otherwise clean Si(001)-2×1, calculated in a cell of four dimers, reaction H* + H* → H2(g) (recombinative desorption) at neighbouring atoms of two dimers in one row (Si-H and Si-H), 1.18 nm² cell by RPBE//r²SCAN+rVV10 (remark: r2SCAN+rVV10 missed its lab check on barriers; a bare dimer is flat rather than buckled in some state; a state with two lone dangling bonds may have a lower, spin-polarized form; an unconfirmed saddle; its electronic state is in doubt) => barrier for the back reaction of the adsorbed products 0.15 eV